Calculated properties

- tetragonal CuGa2AsSe2 in I-4m2, #119, mobile holes (h⁺): r2SCAN with spin–orbit coupling (remark: The undoped crystal's own electrons and holes change the coefficient by 10 μV/K or more up to 10¹⁸ per cm³ at 300 K, up to 10¹⁹ at 600 K and up to 10²⁰ at 900 K, and the second set's often at heavier doping and lower temperature too. Those values, of which some even have their sign reversed, hang on the gap, and on giving electrons and holes the same relaxation time. r2SCAN usually makes a gap too narrow. HSE06 gives these bands a gap of 0.82 eV) S (300 K, doping 1e+18 cm⁻³) 400 μV/K, S (300 K, doping 1e+19 cm⁻³) 311 μV/K, S (300 K, doping 1e+20 cm⁻³) 152 μV/K, S (300 K, doping 1e+21 cm⁻³) 58 μV/K
- monoclinic NaGdMgWO6 in P21, #4: DFT-r2SCAN NN W–O separation 1.82 Å, NN Mg–O separation 2.05 Å, NN Gd–O separation 2.29 Å, NN Na–O separation 2.32 Å
- monoclinic hexaindium heptasulfide in P21/m, #11: r2SCAN with spin–orbit coupling (remark: The undoped crystal's own electrons and holes change the coefficient by 10 μV/K or more up to 10¹⁸ per cm³ at 600 K and up to 10¹⁹ at 900 K, and the second set's often at heavier doping and lower temperature too. Those values, of which some even have their sign reversed, hang on the gap, and on giving electrons and holes the same relaxation time. r2SCAN usually makes a gap too narrow. HSE06 gives these bands a gap of 0.81 eV) undoped electrical conductivity normalised by relaxation time τ (third principal axis, 300 K) 0.00010 ×10¹⁸ per Ω m s, undoped electrical conductivity normalised by relaxation time τ (third principal axis, 600 K) 0.027 ×10¹⁸ per Ω m s, undoped electrical conductivity normalised by relaxation time τ (third principal axis, 900 K) 0.22 ×10¹⁸ per Ω m s
- rutile zinc difluoride in P42/mnm, #136, mobile holes (h⁺): r2SCAN with spin–orbit coupling S (600 K, doping 1e+18 cm⁻³) 890 μV/K, S (600 K, doping 1e+19 cm⁻³) 692 μV/K, S (600 K, doping 1e+20 cm⁻³) 494 μV/K, S (600 K, doping 1e+21 cm⁻³) 297 μV/K
- tetragonal BeCdSn2As4 (beryllium cadmium tin arsenide) in I-4, #82, at 300 K: r2SCAN+rVV10 cutoff frequency for 50% of the phonon heat transport in 100 nm grains 54 cm⁻¹, cutoff frequency for 90% of the phonon heat transport in 100 nm grains 120 cm⁻¹
- Ce2(CN2)N2 in P-3m1: DFT-r2SCAN average on-site harmonic force constant for cerium 242 N/m, average on-site harmonic force constant for carbon 827 N/m, average on-site harmonic force constant for nitrogen 310 N/m
- triclinic copper(II) hexafluorozirconate in P-1, #2: DFT-r2SCAN Cu phonon band center 213 cm⁻¹, Zr phonon band center 236 cm⁻¹, F phonon band center 277 cm⁻¹
- orthorhombic CaRh2B2 (calcium rhodium boride) in Fddd, #70: DFT-r2SCAN Ca phonon band center 164 cm⁻¹, Rh phonon band center 195 cm⁻¹, B phonon band center 503 cm⁻¹